Computed values

Compound  Symmetry  Theory  Result
CaAg2SiSe4  No. 23  r2SCAN+rVV10 shifted to the HSE06 gap  computed absorption threshold measured from the band-gap energy 1.48 eV; energy at which direct absorption first reaches 10 per micrometre 3.01 eV; optical absorption coefficient for vertical transitions at a wavelength of 589 nm 0.53 per μm; ideal solar cell efficiency for a 0.5 μm thick absorber with direct absorption only 6.0 %
Sc3Zn2In3  No. 189  r2SCAN  unscreened plasma frequency 3.54 eV; rms Fermi velocity ⟨v_F²⟩^(1/2) 4.13 ×10⁵ m/s; ρ0 × λ 17.7 ×10⁻¹⁶ Ω m²; minimum unscreened plasma frequency 3.19 eV; maximum plasma energy ħω_p 4.15 eV; ρλ product along the best axis 13.9 ×10⁻¹⁶ Ω m²